chalcopyrite CdSiAs₂, Si-on-As antisite defect (Si_As)
functional: r2SCAN with HSE06 band edges
trap level Et − Ev (-/0): 0.37 eV
trap depth Ec − Et (-/0): 1.06 eV

Pb₃SnTe₄ (P4/mmm, tetragonal), neutral missing Sn atom (V_Sn), Sn-rich limit
functional: r2SCAN+rVV10
E_form: 0.62 eV

Nb4N5 (I4/m), neutral N vacancy, site 8h at 0.19 0.59 0, N-rich
functional: r2SCAN
E_form: 2.44 eV

B₂AsP(101) (I4̄2d, tetragonal), outermost layer half a layer of B, subsurface As, from the bulk band edges
functional: r2SCAN
electron affinity: 3.82 eV

DyPtSb (F4̄3m, cubic), Se on the Sb site (Se_Sb), under the most favorable growth conditions for the defect
functional: r2SCAN with HSE06 band edges
formation energy for EF in the middle of the band gap: 1.68 eV

Sr₂Ca₃Sb₄(010) (P2₁/c, monoclinic), outermost layer Sr, subsurface Ca, from the bulk band edges
functional: r2SCAN+rVV10
electron affinity: 2.54 eV

VO(121) (Pmmn, orthorhombic), outermost layer VO, subsurface VO, from the bulk band edges
functional: r2SCAN+U
electron affinity: 0.51 eV

Ag2TiO3 (C2/c), (110) surface, ending in Ag over O and TiO, from the bulk band edges
functional: r2SCAN
ionization potential: 5.68 eV